First-principles data

CH3NCH2* ⟶ CH2NCH2* + H* at the Si-terminated (011) facet of PtSi (lattice constants b < a < c) by harmonic transition-state theory on rev-vdW-DF2 (remark: this method missed its lab check on barriers; the barrier may be too low, as DFT didn't follow the whole path) -> log10 k_f(200 °C) in s⁻¹ 1.0, log10 k_f(300 °C) in s⁻¹ 2.9, log10 k_f(400 °C) in s⁻¹ 4.3, log10 of the reverse reaction rate per site in s⁻¹ at unit coverages and 300 °C 5.5, log10 of the fraction of gas-phase collisions with the surface that lead to reaction at 300 °C 0.0
Hf adatom on Mo(110) by r2SCAN+rVV10 -> shortest interatomic distance to Mo at the top of the lowest hopping barrier 2.54 angstrom, z_TS − z_top(clean) for the lowest-barrier hop 2.05 angstrom, q_Bader at the saddle point of the easiest hop 0.71 e, abs(m_s) of the adatom from Hirshfeld partitioning, saddle point of the lowest-barrier hop 0.00 μ_B
zinc-blende gallium phosphide, phosphorus monovacancy (V_{P}), most stable configuration of each charge state by DD-r2SCAN (remark: not checked against measurements) -> (+/3+) level relative to the valence band maximum 0.15 eV, pressure coefficient of the (+3/+1) transition level relative to the valence band maximum -85 meV/GPa, pressure coefficient of E_C − ε(+3/+1) 67 meV/GPa
an O vacancy with added 2 F near the interface of amorphous Al2O3 on bixbyite In2O3(001), 5.2 Å into the amorphous Al2O3 from interface 1 by HISS (remark: one site in one model; the defect moves or rebonds away from this site; not checked against measurements) -> binding energy (positive if bound) relative to 2 free F atoms (Fermi level at the CBM of bixbyite In2O3) 10.96 eV
adsorbed cyclo[CH(SiH3)CHCHCHCH] species on (011)-oriented, silicon-terminated RhSi (isostructural with MnP, axes chosen so that b < a < c) by detailed balance with unit sticking on r2SCAN+rVV10//rev-vdW-DF2 (remark: the same calculation in rev-vdW-DF2 missed its lab check on binding energies; a pose with a barely broken bond is lower; some starts fell apart, so it may be short-lived) -> lg(k_des/s⁻¹) at T = 200 °C -2.7, lg(k_des/s⁻¹) at T = 300 °C 1.2, lg(k_des/s⁻¹) at T = 400 °C 3.9
low-density a-InGaZnO4 model with ρ = 4.75 g·cm⁻³, O atom (of those within 4 Å) whose 1s level changes most at an O vacancy holding one H (charge -1; with two electrons trapped on metals) by r2SCAN (remark: such values missed their lab check; a learned potential made the glass; some sites may ionize in a larger cell; some sites aren't minima in HSE06; some sites include a lasting rearrangement of the glass; most sites are probably less stable than at charge +1) -> size of the quadrupole coupling C_Q of ¹⁷O (mean over the 6 sites where it's bonded to 1 In, 1 Ga and 1 Zn) 4.95 MHz
reaction Rh(acac)(CO)2* → Rh(acac)(CO)* + CO* on Al/Rh-terminated RhAl(110), acac: acetylacetonate by RPBE//rev-vdW-DF2 (remark: this method puts whole depositions too far uphill) -> reaction energy with each species adsorbed separately -1.01 eV
AlIr (Pm-3m), cobalt atom occupying an iridium lattice site (Co_{Ir}) by r2SCAN + defect scattering theory (remark: not checked against measurements; may not be converged with the cell's size; spin-orbit coupling would change it) -> dρ_0/dc (c → 0) 4.25 μΩ cm per at.%
vacant O site near the interface of SiO2 on Si3N4, at a depth of 1.5 Å in amorphous SiO2 from interface 1, 2-fold coordinated by Si by HISS (remark: one site in one model; a metastable level in HSE06; the carrier is trapped on other atoms nearby; not converged with the cell's size; the same calculation in HSE06 missed its lab check) -> E_t − E_v (+2/+1), a-Si3N4 1.58 eV
surface reaction Co(CH2CHCH2)(CO)3* + H* → Co(CO)3* + CH3CHCH2* on the Si-terminated CoSi2(111) surface by r2SCAN+rVV10//rev-vdW-DF2 (remark: the same calculation in rev-vdW-DF2 missed its lab check; an adsorbed state has a lower form, perhaps behind a barrier; the path may rise further; a lower path, on which other bonds change too, may exist; only an estimate, as no saddle converged) -> E_act vs. separately adsorbed reactants 0.94 eV
an isolated pair of neutral Y and Mo atoms, lowest electronic state found, classical scattering by the repulsive part of the potential, by centre-of-mass energy by scalar-relativistic r2SCAN (remark: not checked against measurements) -> diffusion cross section at 100 eV 4.64 Å², diffusion cross section at 300 eV 3.04 Å², diffusion cross section at 1000 eV 1.69 Å², diffusion cross section at 3000 eV 0.879 Å²
gas-phase electron-impact dissociative ionization CF2I2 + e⁻ → I⁺ + CF2I + 2e⁻ by B2GP-PLYP-D3(BJ)//ωB97X-D3(BJ) (remark: this method's mean absolute error is over its lab check's limit) -> 0 K thermochemical limit for the reaction 12.23 eV
the gas-phase dissociative ionization e⁻ + AsCl2(NEtMe) → AsCl2 + NEtMe⁺ (rearranged) + 2 e⁻ by B2GP-PLYP-D3(BJ)//ωB97X-D3(BJ) (remark: not checked against measurements) -> 0 K thermochemical limit for the reaction 7.77 eV
AlH2Cl* -> AlH2* + Cl* on γ-TiAl(110) with Al termination by harmonic transition-state theory on r2SCAN+rVV10//rev-vdW-DF2 (remark: the same calculation in rev-vdW-DF2 missed its lab check on barriers; the slab's lower magnetic state isn't used) -> log10 of the reverse reaction rate per site in s⁻¹ at unit coverages and 300 °C 11.6, log10 of the fraction of gas-phase collisions with the surface that lead to reaction at 300 °C 0.0
gas-phase reaction InMe2(SMe) → InMe2 + SMe by a collision-limit estimate on CCSD(T)//PBE0-D3(BJ) (remark: not checked against measurements) -> log10 of the upper limit to the high-pressure-limit rate constant (s⁻¹) at 200 °C -15.4, log10 of the upper limit to the high-pressure-limit rate constant (s⁻¹) at 300 °C -9.5, log10 of the upper limit to the high-pressure-limit rate constant (s⁻¹) at 400 °C -5.3
GaN (wurtzite, P6_3mc), ε = +3% (biaxial), (0001) film, collective wurtzite-to-wurtzite inversion via the layered-hexagonal geometry by LDA (remark: not checked against measurements) -> ΔE_sw (switching barrier) 438.9 meV per formula unit